* [Co(C3H4N2)(OH)(H2O)4]+ in water, octahedral, quartet, ligand bound by 1 ring N, protonated at ring N; ligand, in any protonation state: pyrazole: B3LYP-D4/C-PCM with 12 explicit outer waters average Co–N(ring) bond length 2.117 Å, average Co–O(hydroxide) bond length 2.041 Å, average cobalt–water bond length 2.196 Å, number of H-bonds donated to outer-shell waters 9, number of hydrogen bonds accepted from outer-sphere water molecules 5
* interstitial H near the pseudomorphic Al0.25Ga0.75N/GaN(0001) interface, 5.3 Å into the GaN from interface 1, the Ga face, (0001), of GaN against Al0.25Ga0.75N, bonded to 1 N at charge +1, bonded to 3 Ga at charge -1: HISS (remark: one site in one model; the same calculation in HSE06 missed its lab check) effective Hubbard correlation energy U of the defect at charge 0 -1.87 eV
* the reaction CH3N(C)CH2CH* → CH3N(C)CH2C* + H* on Al/Co-terminated CoAl(110): rev-vdW-DF2 (remark: not checked against measurements; the program warned about an electronic state) reaction energy with each species adsorbed separately -0.66 eV
* bare (110) face of molybdenum, reaction SiH3(NiPr2) → SiH2(NiPr2)* + H* (SiH3(NiPr2) = (diisopropylamino)silane) at a full inhibitor layer of butanethiol (bound by BuSH → C4H9S* + ½ H2; 5.9 per nm²), less one molecule per cell,, 1.54 nm² cell: r2SCAN+rVV10 (remark: not checked against measurements; other bonds change too) reaction energy before product desorption, relative to the separated reactants -0.74 eV